DFT results

1. Na2TiTeO6 (R3, no. 146): r²SCAN formation energy -2.19 eV/atom
2. CoSe2 (C2/m, no. 12), (100) surface, d_slab = 8.8 Å: HSE06 calculated band gap 0.00 eV; vs lab value: bulk CoSe2 (pyrite, Pa-3): band gap 0 eV (a metal, no gap)
3. ZnTe (F-43m), Nb substituting for Zn, 1 in 16: HSE06 calculated largest gap near EF 1.268 eV, total magnetization of the cell 3 Bohr magnetons, maximum spin magnetic moment on a single atom 1.936 Bohr magnetons; vs lab value: undoped ZnTe (cubic, F-43m): band gap 2.25 eV (300 K)
4. Ta3CSe3 (R-3, no. 148), sheet, 1-layer slab: r2SCAN+D3(BJ) E_vac − EF 4.80 eV
5. MnNi3Zn2 (P-3m1), (10-10) surface, 3.5 Å film: PBEsol (remark: doubtful: the result may have an error that comes from the set-up or the analysis) maximum spin magnetic moment on a single atom 3.662 Bohr magnetons
6. RbSrSb (P4/nmm, no. 129), (100) surface, d_slab = 8.4 Å: PBEsol surface formation energy 0.41 J/m^2
7. YRh2Zn4 (P42/mnm, no. 136), (100) surface, d_slab = 11.0 Å: optB88-vdW density of states within about 0.2 eV of the Fermi energy 0.360 states/eV per atom
8. HfTiGe2O8 (Pm), N substituting for O (site 7 of 8), 1 in 32: SevenNet-0 (machine-learned potential) ΔE_sub 4.66 eV